Relaxed structures from a DFT study of P on N's site next to a vacancy of N in GaN (P63mc)

They can include metastable forms, forms that only their symmetry keeps from distorting, and reference structures, such as a clean host or a free molecule. Many lattices were held, and may come from another functional. Learned potentials proposed many of the starting structures, and made any amorphous part.

A supercell with the defect (36 Ga, 34 N and 1 P atoms, charge -1), relaxed in r2SCAN:
71
Lattice="-7.9599 2.7574 5.1846 7.9599 -2.7574 5.1846 4.7759 8.2721 5.1846" pbc="T T T"
N 0.022 1.827 1.954
Ga -1.579 0.91 2.573
Ga 1.609 0.906 2.583
N 6.386 -1.775 4.51
N -1.618 0.973 4.53
N 1.654 0.977 4.533
N 4.788 0.933 4.554
N -3.181 3.679 4.561
N 0.051 3.651 4.572
N 3.229 3.733 4.59
Ga 3.143 7.411 5.08
Ga 4.811 -0.9 5.186
Ga 0.022 1.813 5.178
Ga -3.212 1.853 5.182
Ga 3.229 1.894 5.199
Ga 6.368 1.851 5.21
Ga -1.547 4.523 5.229
Ga 1.63 4.599 5.236
Ga 4.76 4.792 5.243
N 3.12 7.409 7.02
N 6.418 7.406 7.018
N 4.775 -0.941 7.133
N -3.204 1.833 7.13
N 0.009 1.834 7.126
N 3.194 1.781 7.131
N 6.391 1.755 7.149
N -4.751 4.605 7.171
N -1.544 4.567 7.183
N 1.74 4.56 7.192
N 7.793 4.558 7.181
Ga 4.766 6.312 7.215
N -0.007 7.321 7.151
Ga -1.6 0.945 7.758
Ga 1.601 0.924 7.761
Ga 4.782 0.881 7.782
Ga 7.982 0.902 7.799
Ga -3.166 3.667 7.795
Ga 0.087 3.672 7.798
Ga 9.447 3.673 7.783
Ga -4.774 6.445 7.828
Ga -1.591 6.419 7.829
Ga 1.621 6.424 7.769
Ga 7.917 6.418 7.756
Ga 0.011 9.16 7.766
Ga 3.461 3.602 7.85
Ga 6.098 3.578 7.855
P 4.772 6.366 9.504
N -3.202 9.339 9.559
N 1.597 0.955 9.7
N 0.005 3.695 9.744
N 9.531 3.667 9.722
N 1.481 6.44 9.734
N 8.041 6.422 9.714
N -0.003 9.179 9.711
N 3.14 3.61 9.805
N 6.416 3.575 9.81
N -1.673 6.459 9.779
Ga -1.584 10.151 10.266
Ga 3.174 1.804 10.407
Ga 0.016 1.857 10.37
Ga 1.597 4.6 10.385
Ga 7.95 4.581 10.38
Ga -0.094 7.353 10.411
Ga 3.005 7.43 10.378
Ga 6.533 7.433 10.374
Ga 4.785 4.369 10.469
N 1.597 4.597 12.343
N 3.088 7.376 12.311
N 6.393 7.356 12.302
N 4.78 4.569 12.381
Ga 4.746 6.463 12.845

A supercell with the defect (36 Ga, 34 N and 1 P atoms, charge -1), relaxed in HSE06:
71
Lattice="-7.9599 2.7574 5.1846 7.9599 -2.7574 5.1846 4.7759 8.2721 5.1846" pbc="T T T"
N 0.022 1.828 1.955
Ga -1.58 0.911 2.572
Ga 1.609 0.907 2.583
N 6.385 -1.776 4.511
N -1.618 0.973 4.531
N 1.653 0.976 4.534
N 4.788 0.933 4.555
N -3.181 3.678 4.563
N 0.05 3.651 4.573
N 3.227 3.731 4.588
Ga 3.144 7.41 5.079
Ga 4.811 -0.901 5.186
Ga 0.022 1.814 5.179
Ga -3.212 1.853 5.183
Ga 3.228 1.893 5.199
Ga 6.368 1.851 5.209
Ga -1.546 4.522 5.229
Ga 1.632 4.599 5.235
Ga 4.761 4.79 5.228
N 3.119 7.412 7.019
N 6.42 7.41 7.017
N 4.776 -0.938 7.134
N -3.204 1.833 7.131
N 0.009 1.834 7.128
N 3.192 1.779 7.132
N 6.391 1.754 7.149
N -4.751 4.604 7.172
N -1.546 4.566 7.183
N 1.735 4.563 7.191
N 7.797 4.561 7.181
Ga 4.767 6.322 7.21
N -0.005 7.324 7.152
Ga -1.601 0.946 7.759
Ga 1.601 0.922 7.762
Ga 4.781 0.884 7.782
Ga 7.982 0.901 7.798
Ga -3.167 3.667 7.796
Ga 0.084 3.671 7.798
Ga 9.45 3.674 7.784
Ga -4.775 6.444 7.825
Ga -1.589 6.419 7.825
Ga 1.622 6.425 7.77
Ga 7.915 6.42 7.756
Ga 0.012 9.161 7.766
Ga 3.451 3.597 7.857
Ga 6.106 3.576 7.861
P 4.771 6.364 9.503
N -3.201 9.34 9.555
N 1.596 0.953 9.701
N 0.005 3.695 9.744
N 9.531 3.668 9.722
N 1.482 6.441 9.736
N 8.041 6.424 9.715
N -0.002 9.18 9.711
N 3.138 3.607 9.812
N 6.418 3.573 9.816
N -1.668 6.458 9.775
Ga -1.583 10.15 10.264
Ga 3.172 1.801 10.407
Ga 0.016 1.856 10.369
Ga 1.595 4.6 10.387
Ga 7.952 4.582 10.381
Ga -0.094 7.353 10.409
Ga 3.002 7.432 10.38
Ga 6.536 7.435 10.376
Ga 4.784 4.362 10.469
N 1.595 4.597 12.345
N 3.089 7.377 12.311
N 6.394 7.356 12.302
N 4.78 4.568 12.379
Ga 4.747 6.464 12.842

A supercell with the defect (36 Ga, 34 N and 1 P atoms, charge -1), relaxed in PBEsol:
71
Lattice="-7.9599 2.7574 5.1846 7.9599 -2.7574 5.1846 4.7759 8.2721 5.1846" pbc="T T T"
N 0.023 1.826 1.955
Ga -1.578 0.909 2.574
Ga 1.609 0.904 2.583
N 6.387 -1.776 4.512
N -1.617 0.974 4.531
N 1.654 0.977 4.533
N 4.788 0.933 4.553
N -3.181 3.68 4.561
N 0.05 3.651 4.571
N 3.227 3.732 4.59
Ga 3.143 7.409 5.083
Ga 4.812 -0.9 5.187
Ga 0.022 1.813 5.179
Ga -3.212 1.853 5.183
Ga 3.228 1.893 5.199
Ga 6.369 1.85 5.21
Ga -1.547 4.524 5.227
Ga 1.629 4.599 5.236
Ga 4.759 4.785 5.24
N 3.119 7.408 7.022
N 6.418 7.403 7.02
N 4.776 -0.939 7.133
N -3.203 1.833 7.13
N 0.01 1.834 7.127
N 3.194 1.784 7.131
N 6.391 1.757 7.148
N -4.751 4.605 7.17
N -1.545 4.568 7.181
N 1.736 4.562 7.19
N 7.797 4.56 7.18
Ga 4.765 6.307 7.213
N -0.008 7.322 7.152
Ga -1.599 0.945 7.76
Ga 1.602 0.924 7.762
Ga 4.782 0.884 7.782
Ga 7.982 0.901 7.798
Ga 3.454 3.607 7.848
Ga -3.166 3.667 7.795
Ga 0.085 3.672 7.798
Ga 9.449 3.673 7.784
Ga -4.774 6.444 7.827
Ga -1.59 6.419 7.828
Ga 1.62 6.425 7.771
Ga 7.918 6.419 7.757
Ga 0.012 9.162 7.766
Ga 6.105 3.583 7.853
P 4.772 6.366 9.501
N -3.202 9.335 9.561
N 1.597 0.953 9.701
N 0.005 3.695 9.744
N 9.53 3.668 9.722
N 1.481 6.44 9.734
N 8.042 6.422 9.714
N -0.002 9.18 9.711
N 3.14 3.612 9.803
N 6.416 3.576 9.808
N -1.672 6.458 9.778
Ga -1.584 10.15 10.268
Ga 3.174 1.804 10.405
Ga 0.016 1.856 10.37
Ga 1.597 4.6 10.386
Ga 7.95 4.582 10.381
Ga -0.094 7.354 10.41
Ga 3.003 7.431 10.379
Ga 6.535 7.434 10.375
Ga 4.785 4.367 10.471
N 1.597 4.596 12.344
N 3.088 7.375 12.312
N 6.393 7.356 12.302
N 4.78 4.568 12.382
Ga 4.746 6.463 12.844

A supercell with the defect (36 Ga, 34 N and 1 P atoms, charge -1), relaxed in RPBE:
71
Lattice="-7.9599 2.7574 5.1846 7.9599 -2.7574 5.1846 4.7759 8.2721 5.1846" pbc="T T T"
N 0.023 1.829 1.956
Ga -1.575 0.908 2.575
Ga 1.608 0.904 2.583
N 6.388 -1.776 4.512
N -1.616 0.974 4.531
N 1.654 0.976 4.533
N 4.789 0.933 4.553
N -3.179 3.681 4.561
N 0.053 3.651 4.573
N 3.229 3.732 4.592
Ga 3.144 7.408 5.082
Ga 4.812 -0.9 5.188
Ga 0.023 1.812 5.179
Ga -3.213 1.853 5.183
Ga 3.23 1.893 5.2
Ga 6.37 1.85 5.211
Ga -1.546 4.524 5.227
Ga 1.631 4.601 5.238
Ga 4.759 4.782 5.252
N 3.122 7.406 7.025
N 6.413 7.402 7.022
N 4.776 -0.941 7.135
N -3.206 1.831 7.13
N 0.01 1.835 7.127
N 3.195 1.789 7.132
N 6.392 1.762 7.149
N -4.751 4.605 7.171
N -1.541 4.567 7.182
N 1.747 4.561 7.194
N 7.785 4.558 7.183
Ga 4.764 6.294 7.215
N -0.007 7.319 7.152
Ga -1.599 0.945 7.759
Ga 1.603 0.925 7.761
Ga 4.783 0.885 7.782
Ga 7.982 0.905 7.8
Ga 3.47 3.618 7.841
Ga 6.088 3.595 7.846
Ga -3.164 3.666 7.793
Ga 0.092 3.672 7.798
Ga 9.442 3.675 7.783
Ga -4.775 6.445 7.829
Ga -1.59 6.418 7.831
Ga 1.623 6.424 7.771
Ga 7.914 6.418 7.758
Ga 0.011 9.159 7.765
P 4.771 6.363 9.498
N -3.203 9.331 9.558
N 1.597 0.954 9.701
N 0.006 3.697 9.744
N 9.529 3.668 9.722
N 1.478 6.441 9.734
N 8.043 6.421 9.714
N -0.003 9.179 9.711
N 3.139 3.613 9.798
N 6.417 3.577 9.803
N -1.676 6.457 9.782
Ga -1.587 10.148 10.267
Ga 3.174 1.805 10.404
Ga 0.017 1.858 10.371
Ga 1.599 4.603 10.385
Ga 7.948 4.583 10.381
Ga -0.096 7.354 10.412
Ga 3.006 7.429 10.376
Ga 6.531 7.431 10.372
Ga 4.785 4.367 10.471
N 1.598 4.598 12.344
N 3.085 7.375 12.311
N 6.392 7.356 12.301
N 4.781 4.568 12.382
Ga 4.743 6.462 12.839
